Computed values

Compound, Case, Theory, Result
one Pd atom adsorbed on 2% biaxially tensile-strained free-standing pristine graphene, at the energy maximum along the penetration reaction coordinate, r²SCAN+rVV10, distance from the sheet's mid-plane 0.48 Å; Bader charge of Pd 0.48 e; Hirshfeld moment of Pd 0.05 μB; net spin moment 0 μB; shortest Pd-C distance 1.93 Å; deformation energy of the sheet 13.14 eV
one Mg atom on free-standing monolayer graphene with a pore from four removed atoms (one C and its three nearest neighbours) edged by 6 atoms each bearing one H, at the energy maximum along the penetration reaction coordinate, r²SCAN+rVV10, distance from the sheet's mid-plane 0.01 Å; Bader charge of Mg 1.66 e; Hirshfeld moment of Mg 0.00 μB; net spin moment 0 μB; shortest Mg-C distance 2.12 Å; deformation energy of the sheet 1.49 eV